First-principles data

Z-phase CrTaN [P4/nmm, No. 129] by GGA-PBEsol → lowest optical phonon at the zone centre (negative if imaginary) 107.8 cm⁻¹
ZnTiMg [P4/nmm, No. 129] by HSE → lowest optical phonon at the zone centre (negative if imaginary) 107.9 cm⁻¹
CuGe2As3 [Imm2] by r²SCAN (remark: metallic, and in good metals electrons carry most of the heat; the lattice part leaves out scattering by electrons, so may be too high) → lowest optical phonon at the zone centre (negative if imaginary) 68.79 cm⁻¹, mean lattice thermal conductivity at 300 K 18.81 W/(m K), mean lattice thermal conductivity at 300 K with a single isotope of each element 19.26 W/(m K)
GaRu₂Sc₃ [P4/mmm, No. 123] by PET-OMat-S (machine-learned potential) → lowest optical phonon at the zone centre (negative if imaginary) 94.25 cm⁻¹
AlPtF₆ [C2/m, No. 12] by vdW-DF-cx → lowest optical phonon at the zone centre (negative if imaginary) 70.75 cm⁻¹
Mg₂CaSr₃ [P4/mmm, No. 123] by PET-OMAD-S (machine-learned potential) → lowest optical phonon at the zone centre (negative if imaginary) 54.31 cm⁻¹
ZrTa2Mo [P4/mmm] by HSE → lowest optical phonon at the zone centre (negative if imaginary) 77.92 cm⁻¹
Ag₂CaGeS₄ [I222, No. 23], +1.5% axial strain in the [100] direction by SevenNet-0 (machine-learned potential) → lowest optical phonon at the zone centre (negative if imaginary) 46.81 cm⁻¹
GaKSi [P6̄m2, No. 187] by GGA-PBEsol → lowest optical phonon at the zone centre (negative if imaginary) 90.52 cm⁻¹
BeMgSe2 [P-4m2] by r²SCAN+D4 → lowest optical phonon at the zone centre (negative if imaginary) 107.6 cm⁻¹, mean electronic relative permittivity 4.930, long-wavelength refractive index (mean over directions) 2.220, birefringence (extraordinary less ordinary index) -0.009
AgMgAsO₄ [Cmcm, No. 63] by r²SCAN+D3(BJ) → lowest optical phonon at the zone centre (negative if imaginary) 53.24 cm⁻¹, mean electronic relative permittivity 3.590, long-wavelength refractive index (mean over directions) 1.895
CaScAg2Pb2 [P-3m1], on the lattice of CaScCu2Pb2 by PET-OMat-S (machine-learned potential) → lowest optical phonon at the zone centre (negative if imaginary) 59.94 cm⁻¹
Hg₃La₂Ca [P4/mmm, No. 123] by HISS → lowest optical phonon at the zone centre (negative if imaginary) 42.90 cm⁻¹
Au₂HfMg [Fm3̄m, No. 225] by SevenNet-0 (machine-learned potential) → lowest optical phonon at the zone centre (negative if imaginary) 54.95 cm⁻¹
Hf₃Ge₃N₈ [R3̄m, No. 166], (112̄0) plane strained biaxially by +3%, remaining dimensions unchanged by GGA-PBEsol → lowest optical phonon at the zone centre (negative if imaginary) 44.28 cm⁻¹, mean electronic relative permittivity 9.102, long-wavelength refractive index (mean over directions) 3.017
SnSi₂Ge₃ [Cm, No. 8] by r²SCAN → lowest optical phonon at the zone centre (negative if imaginary) 72.20 cm⁻¹
CsRbLi2Te2 [P4mm] by AM05 → lowest optical phonon at the zone centre (negative if imaginary) 51.62 cm⁻¹, mean electronic relative permittivity 4.581, long-wavelength refractive index (mean over directions) 2.140, birefringence (extraordinary less ordinary index) -0.109
MoCaSr₂O₆ [C2/m, No. 12] by SevenNet-0+D3(BJ) (machine-learned potential) → lowest optical phonon at the zone centre (negative if imaginary) 69.10 cm⁻¹
SnSrCs₂Te₄ [I4̄2m, No. 121], constrained to the Rb₂SrSnTe₄ lattice by PET-MAD-S 1.6 (machine-learned potential) → lowest optical phonon at the zone centre (negative if imaginary) 38.43 cm⁻¹
Pt₂Nb₅Ta₃ [Amm2, No. 38], under +2.4% shear between [010] and [100] by PET-MAD-S 1.6 (machine-learned potential) → lowest optical phonon at the zone centre (negative if imaginary) 28.46 cm⁻¹
Zn₂Ni₃CdMg₂ [Immm, No. 71], constrained to the Mg₂CdPd₃Zn₂ lattice by HSE → lowest optical phonon at the zone centre (negative if imaginary) 68.78 cm⁻¹
wurtzite BN, under +3.38% shear between [11̄00] and [112̄0] by HISS → lowest optical phonon at the zone centre (negative if imaginary) 499.4 cm⁻¹
TiZr₂HfN₄ [Pmm2, No. 25] by PET-OMat-S (machine-learned potential) → lowest optical phonon at the zone centre (negative if imaginary) 122.3 cm⁻¹
RhAgS₂ [R3̄m, No. 166] by GGA-PBEsol → lowest optical phonon at the zone centre (negative if imaginary) 67.96 cm⁻¹
beta-Sn [I4₁/amd, No. 141], -1.2% axial strain in the [100] direction by HSE12s → lowest optical phonon at the zone centre (negative if imaginary) 49.25 cm⁻¹
NiPt3 [Pm-3m], on the lattice of TaPt3 by r²SCAN → lowest optical phonon at the zone centre (negative if imaginary) 92.29 cm⁻¹
AuPtLa₂ [R3̄m, No. 166] by HSE → lowest optical phonon at the zone centre (negative if imaginary) 69.11 cm⁻¹
SnGeO₄ [Pmmm, No. 47], +4.5% axial strain in the [100] direction by GGA-PBEsol → lowest optical phonon at the zone centre (negative if imaginary) 90.82 cm⁻¹
In₄HgAs₄O [R3m, No. 160] by r²SCAN → lowest optical phonon at the zone centre (negative if imaginary) -51.52 cm⁻¹
MoPAs [C2/m, No. 12] by DFT-LDA → lowest optical phonon at the zone centre (negative if imaginary) 155.4 cm⁻¹
In2SnTeO8 [Cmmm] by HSE → lowest optical phonon at the zone centre (negative if imaginary) 109.3 cm⁻¹
AlCuPt₂ [I4/mmm, No. 139] by GAM → lowest optical phonon at the zone centre (negative if imaginary) 109.4 cm⁻¹